Compound  Space group  Case  Theory  Remark  Formation energy E_f [eV]
H1 N2 P1  No. 19  neutral missing N atom (2-fold site), supercell size: 32 atoms, reference: pure elements  BLYP  doubtful: it includes the strain energy of another functional's geometry  2.5
Au1 La3 Ni8  No. 8  neutral missing La atom (next to 3 Au, 1 La and 12 Ni), supercell size: 36 atoms, reference: pure elements  GGA-PBEsol  doubtful: a label or description may not fit the structure that was computed  1.6
AgAuS2  C2/m  neutral Ag interstitial, 36-atom cell, from the pure elements  PET-OMAD-S (machine-learned potential)  -  0.2
Ag3 Bi2 Cs1 Rb2  No. 166  neutral missing Rb atom, supercell size: 32 atoms, reference: pure elements  GGA-PBEsol  -  1.7
B3 Co4  No. 15  neutral missing B atom (10-fold site), boron-rich, 42 atoms/cell  r2SCAN+rVV10  doubtful: it includes the strain energy of another functional's geometry  1.1
As2 Cu1 O2 Y2 Zn1  No. 115  neutral missing Zn atom, supercell size: 32 atoms, reference: pure elements  r2SCAN-L  doubtful: it includes the strain energy of another functional's geometry  1.7
Al6 Ni5 Pt1  No. 47  neutral O in an interstitial position, supercell size: 24 atoms, reference: pure elements  GGA-PBEsol  -  -1.3
TiPdCuIn  F-43m  neutral In-on-Cu antisite, 32-atom cell, from the pure elements  PET-OMAD-S (machine-learned potential)  -  0.9
B2 Fe1 O4  No. 15  neutral B-on-Fe antisite defect, supercell size: 28 atoms, reference: pure elements  GGA-PBEsol  not the ground state; doubtful: two programs disagree under PBEsol  2.6
Ge1 Hf4 N2 P1  No. 187  neutral missing P atom, supercell size: 32 atoms, reference: pure elements  DFT-LDA  doubtful: it includes the strain energy of another functional's geometry  3.7
Fe3Al  Fm-3m  neutral H interstitial, 32-atom cell, Al-rich  r²SCAN  -  0.4
monoclinic Ba2CoSi2O7  -  neutral missing Ba atom, supercell size: 24 atoms, reference: pure elements  r²SCAN  -  7.5
CaF2  Pnma  neutral H interstitial, 24-atom cell, Ca-rich  HSE  -  3.4
Pt3 Se8 Ti1  No. 164  neutral missing Se atom (site 3 of 4), supercell size: 36 atoms, reference: pure elements  SevenNet-0 (machine-learned potential)  doubtful: it includes the strain energy of another functional's geometry  1.7
La3ScSn12  P4/mmm  neutral N interstitial, 32-atom cell, from the pure elements  PET-OMAD-S (machine-learned potential)  -  0.1
Al6 As3 Ga1 P4  No. 160  neutral missing As atom (site 2 of 3), supercell size: 42 atoms, reference: pure elements  DFT-LDA  doubtful: it includes the strain energy of another functional's geometry  4.1
ordered MoS1.5Te0.5  No. 12  neutral Mo-on-Te antisite defect, supercell size: 24 atoms, reference: pure elements  PET-OMat-S (machine-learned potential)  doubtful: it includes the strain energy of another functional's geometry  4.0
ordered Cd0.25Zn0.75Te  No. 160  neutral missing Te atom (site 1 of 4), supercell size: 32 atoms, reference: pure elements  AM05  doubtful: it includes the strain energy of another functional's geometry  2.9
Ag2 Cd1 S4 Sn1  No. 6  neutral Ag self-interstitial, supercell size: 32 atoms, reference: pure elements  GGA-PBEsol  -  0.6
GaS  C2/m  neutral S vacancy (site 3 of 3), 36-atom cell, S-rich  r2SCAN+D3(BJ)  -  3.2
Cs1 K1 Se5  No. 8  neutral missing Cs atom, supercell size: 28 atoms, reference: pure elements  optB86b-vdW  doubtful: it includes the strain energy of another functional's geometry  3.0
As1 In2 N1  No. 1  neutral F in an interstitial position, supercell size: 24 atoms, reference: pure elements  GGA-PBEsol  -  -2.6
distorted-rutile NbO2  No. 88  neutral missing O atom (site 4 of 4), oxygen-rich, 48 atoms/cell  GGA-PBEsol  -  5.8
Al4 Ga1 In1 P6  No. 156  neutral missing Al atom (site 4 of 4), supercell size: 48 atoms, reference: pure elements  BEEF-vdW  doubtful: it includes the strain energy of another functional's geometry  4.6
Ta2PdAl3  P63/mmc  neutral Al-on-Pd antisite, 36-atom cell, from the pure elements  MACE-MPA-0 (machine-learned potential)  -  1.3
Sr1 Te4 Y2  No. 10  neutral missing Sr atom, supercell size: 28 atoms, reference: pure elements  r²SCAN  -  5.4
Sn4 Ti6 Zr1  No. 166  neutral missing Sn atom (10-fold site), supercell size: 33 atoms, reference: pure elements  GGA-PBEsol  -  3.6
Hf1 Nb1 O8 Ti2  No. 21  neutral O self-interstitial, supercell size: 36 atoms, reference: pure elements  r²SCAN  -  -2.3
ordered PtS0.2Se0.8Te  No. 156  neutral missing Te atom (site 4 of 5), supercell size: 45 atoms, reference: pure elements  r2SCAN+rVV10  -  1.4
Ni5AuSn2  Ama2  neutral Sn-on-Au antisite, 48-atom cell, from the pure elements  r²SCAN  -  0.6
Ba4 Ir1 Sr5  No. 139  neutral missing Ba atom, supercell size: 30 atoms, reference: pure elements  GGA-PBEsol  -  1.0
Pd5 Sr4 Zn3  No. 187  neutral Ar in an interstitial position, supercell size: 36 atoms, reference: pure elements  OFR2  doubtful: it includes the strain energy of another functional's geometry  2.7